Simulation summary

We ran diffusion Monte Carlo on cohesion (with LDA's fixed nodes) on magnesium monoxide and found that its DMC cohesive energy is 5.14 eV/atom. Experiment gives it a cohesive energy of 5.39 eV per atom.